First-principles data

CuNbO<sub>3</sub> (space group C2/m), -3% biaxial strain in the (100) plane; r2SCAN (remark: doubtful); ε<sub>∞</sub> (isotropic average) 5.978; n<sub>avg</sub> (long-wavelength limit, mean over directions) 2.445
KMg4As3 (space group R-3m); PBEsol+D3; volume per atom 24.5 Å³/atom